Calculations on a Zn atom (neighbours O at 1.87, 1.96 and 1.99 Å; nearest metal Zn at 2.73 Å; 4.22 Å from the defect) at an O vacancy holding one H (charge 0; as H on metal; the missing O was bonded to 1 Ga and 2 Zn; nearest metals Ga at 1.8 Å, Zn at 2.1 Å, Zn at 2.7 Å, Zn at 2.8 Å and Zn at 3.7 Å) in amorphous mixed oxide of indium, gallium and zinc in the atomic proportions 1:1:2 with HSE06 on r2SCAN geometries (remark: a learned potential made the glass; it may ionize in a larger cell; this form is never the stable one in HSE06) yield a N<sub>s</sub>↑ − N<sub>s</sub>↓ in the atom's PAW sphere of 0.030 electrons, a p-electron spin moment of the atom within its PAW sphere of 0.031 electrons and a d-orbital spin population in the atom's PAW sphere of 0.013 electrons. With HSE06 on r2SCAN geometries, we obtain for a Ga atom (neighbours O at 1.82, 1.82 and 1.82 Å; nearest metal Zn at 2.97 Å; 1.83 Å from the defect) with the most spin in its sphere at an O vacancy (charge +1; the missing O was bonded to 1 Ga and 3 Zn; nearest metals Ga at 1.8 Å, Zn at 1.9 Å, Zn at 2.3 Å, Zn at 2.7 Å and Zn at 3.0 Å) in amorphous mixed oxide of indium, gallium and zinc in the atomic proportions 1:3:6 (remark: a learned potential made the glass; this form is never the stable one in HSE06) a N<sub>s</sub>↑ − N<sub>s</sub>↓ in the atom's PAW sphere of 0.058 electrons, a p-electron spin moment of the atom within its PAW sphere of 0.089 electrons and a d-orbital spin population in the atom's PAW sphere of 0.013 electrons. With HSE06 on r2SCAN geometries, we obtain for a Ga atom (neighbours O at 1.82, 1.85 and 1.86 Å; nearest metal Zn at 3.05 Å; 3.14 Å from the defect) with the most spin in its sphere at an O vacancy (charge +1; the missing O was bonded to 2 In and 1 Ga; nearest metals In at 2.4 Å, In at 2.5 Å, Ga at 3.1 Å, Ga at 3.1 Å and In at 3.5 Å) in low-density a-InGaZnO<sub>4</sub> model with ρ = 5.24 g·cm⁻³ (remark: a learned potential made the glass; this form is never the stable one in HSE06) a N<sub>s</sub>↑ − N<sub>s</sub>↓ in the atom's PAW sphere of 0.105 electrons, a p-electron spin moment of the atom within its PAW sphere of 0.107 electrons and a d-orbital spin population in the atom's PAW sphere of 0.012 electrons. Calculations on an O atom (neighbours Ga at 1.85 Å (which has 4 O), Ga at 1.98 Å (5 O), Ga at 2.02 Å (4 O); 2.79 Å from the defect) at an O vacancy holding one H (charge 0; as H on metal; the missing O was bonded to 3 Ga; nearest metals Ga at 1.8 Å, Ga at 2.0 Å, Ga at 2.1 Å, Ga at 3.2 Å and Ga at 3.4 Å) in amorphous Ga2O3 with LAK on r2SCAN geometries (remark: a learned potential made the glass; this form is never the stable one in HSE06) yield a N<sub>s</sub>↑ − N<sub>s</sub>↓ in the atom's PAW sphere of 0.011 electrons and a p-electron spin moment of the atom within its PAW sphere of 0.140 electrons. Calculations on a Zn atom (neighbours O at 1.92, 1.98, 2.03 and 2.05 Å; nearest metal Zn at 2.85 Å; 4.3 Å from the defect) at an O vacancy (charge +1; the missing O was bonded to 2 Ga and 1 Zn; nearest metals Ga at 1.6 Å, Zn at 2.0 Å, Ga at 2.9 Å, Zn at 3.0 Å and Ga at 3.4 Å) in amorphous gallium zinc oxide with an atomic Ga:Zn ratio of 1:5 with HSE06 on r2SCAN geometries (remark: a learned potential made the glass; this form is never the stable one in HSE06) yield a N<sub>s</sub>↑ − N<sub>s</sub>↓ in the atom's PAW sphere of 0.002 electrons, a p-electron spin moment of the atom within its PAW sphere of 0.002 electrons and a d-orbital spin population in the atom's PAW sphere of 0.001 electrons. With r2SCAN, we obtain for an In atom (neighbours O at 2.04, 2.08, 2.08 and 2.14 Å; H at 2.17 Å; nearest metal Ga at 3.10 Å; 2.17 Å from the defect) at interstitial H (charge 0; as H on metal; nearest metals Zn at 1.6 Å, In at 2.2 Å, Ga at 2.5 Å, Ga at 3.1 Å and Ga at 3.2 Å) in amorphous mixed oxide of indium, gallium and zinc in the atomic proportions 1:3:2 (remark: a learned potential made the glass; the structure isn't a minimum in HSE06; this form is never the stable one in HSE06) a N<sub>s</sub>↑ − N<sub>s</sub>↓ in the atom's PAW sphere of -0.002 electrons, a p-electron spin moment of the atom within its PAW sphere of -0.002 electrons and a d-orbital spin population in the atom's PAW sphere of 0.001 electrons.